Crystal	Space group	System	Method	Remark	Result
YPaPoO6	Cmcm, #63	-	r2SCAN meta-GGA	without LO-TO splitting	highest-frequency Γ mode without LO–TO splitting 648 cm⁻¹
PdAs3	Im-3, #204	wavelength: 633, thickness: 10	PBEsol, for the best-conducting or the mean polarisation	above a zero of ε1 at 0.96 eV that is too damped to count	E_pl of the lowest plasmon mode (best-conducting or average polarization) 19.22 eV
Mg2NiH4	C2/c	-	r2SCAN+rVV10	-	total magnetic moment per atom 0.00 μB/atom
ThAuSi	P-6m2, #187	-	r2SCAN+rVV10	-	ΔE_f -0.84 eV per atom
B2 YMg	Pm-3m	-	r2SCAN meta-GGA	-	theoretical density 3.38 g/cm³; decomposition energy ΔE_d (compound minus competing phases) -24 meV/atom; Fermi-level density of states 1.25 per eV per atom
AlSbO4	I41md, #109	-	r2SCAN meta-GGA	without LO-TO splitting	highest-frequency Γ mode without LO–TO splitting 828 cm⁻¹
Mg3ZnO4	Pm-3m, #221	-	HSE06 hybrid DFT	-	volume per atom 9.4 A^3/atom
Y2Se3Br	C2/m, #12	-	HSE06 hybrid DFT	-	calculated band gap 1.97 eV